Simulation summary

## MgSnVO₃F₃ in No. 4
r²SCAN results
B0: 150 GPa

## LiTiO₂ in No. 115
r²SCAN results
B0: 143 GPa